Calculated properties

Task: estimate the r2SCAN with HSE06 band edges result for Mg on In2AsP(001) (remark: this method failed a lab check: a barrier's change between two contacts on one III–V crystal; this method failed a lab check: a barrier's change between two nitrides or other such compounds on Si or Ge).
Answer: electron barrier -0.250 eV and hole barrier 1.00 eV